Computed values

| Compound | Space group | Method | net magnetic moment μ [Bohr magnetons per atom] |
|---|---|---|---|
| GaCrF6 | R-3 | r²SCAN+U | 0.38 |
| K2Mg3F8 | C2/m | r2SCAN meta-GGA | 0.00 |
| GaAsSe3 | Cmc21 | rev-vdW-DF2 | 0.00 |
| VReOF5·4H2O | P21 | r²SCAN+U+rVV10 | 0.00 |